DFT results

formula; symmetry; case; functional; result
CaBeAsP; P21/m; -; r²SCAN; formation enthalpy -0.81 eV/atom
orthorhombic Fe₂Al₂As₂O₉; No. 55; temperature: 300; Boltzmann equation in PET-OMat, on a structure that the potential relaxed and DFT didn't; "mean lattice thermal conductivity κL at 300 K (BTE, machine learning potential) 6.89 W m⁻¹ K⁻¹; smallest principal value of the MLIP-based BTE lattice thermal conductivity tensor at 300 K 4.99 W m⁻¹ K⁻¹; average lattice thermal conductivity without isotope scattering at 300 K from the Boltzmann transport equation with a machine-learned interatomic potential 6.90 W m⁻¹ K⁻¹; mean relative phonon linewidth at 300 K (BTE, machine-learning potential) 1.70 %; off-diagonal share of the lattice thermal conductivity at 300 K in an MLIP-based BTE calculation 8.00 %; Γ_4ph/Γ_total of heat-carrying modes (300 K, BTE, ML potential) 5.0 %"
tetragonal CaSO₄; No. 121; -; HSE06; calculated electronic band gap 7.91 eV
orthorhombic Y₂Pt₃Al₅; No. 36; -; r²SCAN; V/N 18.0 Å³ per atom
SrMgZnN2; P3m1; -; r²SCAN; "shear modulus of elasticity 80 GPa; Young's modulus 193 GPa"
orthorhombic Mg₂PbAs₂; No. 62; -; r2SCAN+rVV10; LTC in the direction of easiest heat flow at 300 K from the phonon Boltzmann equation at the r2SCAN level 2.53 W m⁻¹ K⁻¹
LaOSe; P-3m1; -; r2SCAN+rVV10; calculated electronic band gap 0.44 eV
orthorhombic Ca₂PtO₄; No. 55; temperature: 300; HSE06; c-axis lattice thermal conductivity at 300 K from the Boltzmann transport equation with HSE06 29.55 W m⁻¹ K⁻¹
LiNb(BO3)2; R-3; -; r2SCANh; net spin moment 0.00 μ_B/atom
monoclinic FeTi₆TaO₁₆; No. 12; -; PBEsol+U, on the structure from r2SCAN+U, of the electrons alone, at long wavelengths; "index of refraction (n) 2.766; refractive index anisotropy (Δn) 0.235"
tetragonal Sm₄Si₂O₇Te₃; No. 141; -; r2SCANh; formation enthalpy -2.93 eV/atom
rhombohedral Mg₄Se₃S; No. 160; -; HSE06; "HSE06 Fermi surface complexity factor for electrons 6.1; HSE06 conduction-band effective mass in the light-mass direction 0.35 m_e; maximum eigenvalue of the electron effective mass tensor at the HSE06 level 1.60 m_e; HSE06 minimum direct CB1–CB2 splitting near the CBM 0.69 eV; assured HSE06 conduction-band complexity factor 6.1; assured electron DOS mass mde calculated with the HSE06 hybrid functional 1.55 m_e"